First-principles data

According to HSE06, Ga4Ba2Te3Se5 (Pm, no. 6) has a mean distance from Te to its 2 nearest neighbours of 2.625 Å and a mean distance from Se to its 2 nearest neighbours of 2.436 Å.